crystal & space group & theory & remark & result \\
\hline
rhombohedral HgHfCl$_{6}$ & No. 148 & TASK & - & hole mass (harmonic mean over directions) 2.048 m_e \\
hexagonal RbCsIn$_{2}$Se$_{4}$ & No. 187 & r2SCAN+D3(BJ)+SOC & doubtful & hole mass (harmonic mean over directions) 0.697 m_e \\
monoclinic MgZn$_{3}$Si$_{2}$O$_{8}$ & No. 8 & DFT-r2SCAN & - & hole mass (harmonic mean over directions) 1.241 m_e; highest zone-centre vibration of the computed cell 841.9 cm⁻¹ \\
MgGaAlSe2Te2 & C2 & LMBJ & doubtful & hole mass (harmonic mean over directions) 1.014 m_e \\